The N_O-Ti_Zr complex in m-ZrO₂ (q = -1, 4-fold coordinated O site, host O–Zr bond lengths 2.15–2.27 Å) was studied in DFT (r2SCAN) (remark: such values missed their lab check), where its initial-state O 1s binding-energy shift from the perfect crystal (one atom 2.2 Å from the defect's centre) equals -0.08 eV, its initial-state O 1s binding-energy shift from the perfect crystal (one atom 2.3 Å from the defect's centre, the lower in value of 2 sorts there) equals -0.42 eV, its initial-state O 1s binding-energy shift from the perfect crystal (one atom 2.3 Å from the defect's centre, the higher in value of 2 sorts there) equals -0.25 eV, its initial-state O 1s binding-energy shift from the perfect crystal (one atom 2.6 Å from the defect's centre) equals -0.07 eV, its initial-state O 1s binding-energy shift from the perfect crystal (one atom 2.7 Å from the defect's centre) equals -0.28 eV and its initial-state O 1s binding-energy shift from the perfect crystal (one atom 3.1 Å from the defect's centre) equals -0.29 eV.
Lu on Hf's site in monoclinic HfO2 in P21/c (charge -1) was studied in DFT (r2SCAN) (remark: such values missed their lab check), where its initial-state O 1s binding-energy shift from the perfect crystal (one atom 4.5 Å from the defect's centre) equals -0.30 eV.
Si on Hf's site next to Ta on Hf's site in HfZrO4 in Pc (polar orthorhombic phase, Hf and Zr in alternate (001) planes, charge +1) was studied in DFT (r2SCAN) (remark: such values missed their lab check), where its initial-state O 1s binding-energy shift from the perfect crystal (one atom 4.1 Å from the defect's centre) equals 0.33 eV and its initial-state O 1s binding-energy shift from the perfect crystal (one atom 4.2 Å from the defect's centre) equals 0.06 eV.
C on O's site next to Sn on Ga's site in beta-Ga2O3 in C2/m (charge +1, on the O site with 3 Ga at 1.84 to 1.94 Å and the Ga site with 6 O at 1.94 to 2.07 Å) was studied in DFT (r2SCAN) (remark: such values missed their lab check), where its initial-state O 1s binding-energy shift from the perfect crystal (one atom 2.1 Å from the defect's centre) equals 2.63 eV, its initial-state O 1s binding-energy shift from the perfect crystal (mean over 2 atoms 2.3 Å from the defect's centre) equals 0.47 eV, its initial-state O 1s binding-energy shift from the perfect crystal (mean over 2 atoms 2.5 Å from the defect's centre) equals 0.68 eV, its initial-state O 1s binding-energy shift from the perfect crystal (one atom 3.0 Å from the defect's centre) equals 0.59 eV, its initial-state O 1s binding-energy shift from the perfect crystal (one atom 3.2 Å from the defect's centre) equals 0.58 eV and its initial-state O 1s binding-energy shift from the perfect crystal (mean over 2 atoms 3.7 Å from the defect's centre) equals 0.14 eV.